r2SCAN predicts that a (130) slab of LuAlO3 (LuAP) [Imma, No. 74] (outermost layer half a layer of LuO, subsurface O, from the bulk band edges) has an electron affinity of 0.9 eV.
r²SCAN+rVV10 predicts that a randomly mixed alloy of Pt0.952Mo0.048S2 [P-3m1, No. 164] has a mean nearest neighbour distances (Pt–S) of 2.39 Å and a mean nearest neighbour distances (Mo–S) of 2.46 Å.
r2SCAN gives a Rh2HfY(100) slab [P4/mmm, No. 123] (outermost layer half a layer of Rh, subsurface YHf) a surface energy of 1.8 J/m².
r²SCAN with HSE06 band edges gives N on S's site in AgCu2PS4 [Pmn21] (site 2a at 0 0.13 0.59) (remark: further charges may be stable) a transition level above valence band (0/-1) of 0.44 eV and a transition level below conduction band (0/-1) of 1.98 eV.
r2SCAN predicts that a (101) slab of SrZnO2 (strontium zinc oxide) [Pnma, No. 62] (outermost layer Zn, subsurface Sr and O, from the bulk band edges) has an ionization potential of 4.4 eV.
r2SCAN gives a Sn2Li7(010) slab [Cmmm, No. 65] (outermost layer Sn, subsurface Li) a work function of 3.2 eV.
r2SCAN gives a dilute Y impurity in InMg2Sc3 [P-3m1, No. 164] (remark: it replaces Sc) a heat of solution at saturation of 0.23 eV and a change of volume of 8.7 Å³ per solute atom.
PBE0 predicts that a nearest-neighbor H(i)–v(Ga) pair in InGaZnO4 (IGZO) [P2/m, No. 10] (chemically ordered alloy) (remark: the host may rearrange around v_Ga–H_i(+1); the host may rearrange around v_Ga(0); v_Ga can rearrange into a lower defect) has a binding energy (positive if they attract) (v_Ga(0) + H_i(+1) → v_Ga–H_i(+1)) of 1.64 eV.
r2SCAN predicts that the (010) surface of MgRhCuAu [Pmmm] (ending in MgAu over RhCu) has a work function of 4.0 eV.
r2SCAN gives a Ga2Ba3N4(111) slab [Pnna, No. 52] (outermost layer Ga, subsurface Ba) an empty surface states below conduction bottom of 1.11 eV and a tensile surface stress averaged over directions of 0.8 N/m.
r²SCAN+U gives a K2Mn(SO4)2·2H2O(100) slab [P-1, No. 2] (outermost layer O, subsurface O, O and H) a surface energy of 0.3 J/m².
r²SCAN+rVV10 with HSE06 band edges gives C(As) in ordered GaSb0.25As0.75 [P-43m, No. 215] (under the most favorable growth conditions for the defect) a formation energy with Fermi level in mid gap of 1.67 eV.
r2SCAN gives the (001) surface of Sm2Ta2O7Cl2 [C2/m] (ending in half a plane of O over Cl, from the bulk band edges) (remark: 4f levels left out) an electron affinity of 5.1 eV.
r2SCAN gives a (11-1) slab of SrRuO3 (SRO) [P2_1/m, No. 11] (outermost layer O, subsurface O and Ru) a filled surface states above valence top of 0.32 eV, an empty surface states below conduction bottom of 0.10 eV and a tensile surface stress averaged over directions of 0.6 N/m.
r²SCAN+rVV10 with HSE06 band edges gives Si(P) in BeK4P2 [R-3m, No. 166] a transition level above valence band (0/-1) of 1.71 eV and a transition level below conduction band (0/-1) of 0.18 eV.
HSE06 predicts that a nearest-neighbor Y(Zr)–Sr(Hf) pair in ordered Hf0.5Zr0.5O2 [Pc, No. 7] (chemically ordered alloy) (remark: the host may rearrange around Sr_Hf–Y_Zr(+1); the host may rearrange around Sr_Hf(+2); the host may rearrange around Y_Zr(+1)) has a binding energy (positive if they attract) (Fermi level at the host's own trapped hole's level) of -0.01 eV.